RbAlMo2O8 (rubidium aluminum molybdate) (P-3m1, #164) / HSE06, of the electrons alone, at long wavelengths / Δn 0.030 / refractive index (RI) 1.642
AuNaSe (Pnma, #62) / r2SCAN, of the electrons alone, at long wavelengths / Δn 0.803 / refractive index (RI) 2.471